First-principles data

Within r2SCAN, a Ba₃C₃N₃Rh(101̄0) slab in P6₃/m (N-terminated, with Ba beneath, from the bulk band edges) is found to have a valence band maximum below the vacuum level of 1.84 eV.

As on Sn's site in half-Heusler HfNiSn in F-43m was studied in r2SCAN with HSE06 band edges (remark: further charges may be stable), where its (+/0) level relative to the valence band maximum equals 0.45 eV and its (+/0) level's depth below the conduction band minimum equals 0.01 eV.

Within r2SCAN with HSE06 band edges, Na on Rb's site in Rb2NaHoF6 in I4/m is found to have a ZPL position for electron capture by a center of charge +1 of 6.77 eV, a Franck–Condon shift for electron capture at charge +1 of 3.14 eV, a PL peak position for radiative electron capture by the +1 charge state of 3.63 eV and a PL FWHM (300 K, electron capture, initial charge +1) of 1.06 eV.

A Cr_Cu center in Cu₂GeHgS₂Se₂ in C2 was studied in r2SCAN with HSE06 band edges (remark: further charges may be stable), where its unpaired electron number in the q = +1 state equals 4.

A Hᵢ center in Heusler Ru₂SnTi (in the growth that favours it most) was studied in r2SCAN with HSE06 band edges, where its formation energy in the +1 charge state with the Fermi level at the valence band maximum equals 1.73 eV and its formation energy in the 0 charge state with the Fermi level at the valence band maximum equals 2.31 eV.

Within r2SCAN, a neutral V_S center in Pd₃S₄Y in Pm3̄n (S-rich) is found to have an energy of formation with atoms fixed at their unrelaxed positions of 2.86 eV and a change in total magnetization of 0.0 Bohr magnetons.

The (100) surface of La3InO3 in C2/m (ending in O over O and La) was studied in r2SCAN, where its E_surf equals 0.77 J m-2.

a BeCu₂SiTe₄(102) slab in I4̄2m (BeCu2SiTe4-terminated, with BeCu2SiTe4 beneath, from the bulk band edges) was studied in HSE06, where its electron affinity equals 4.29 eV.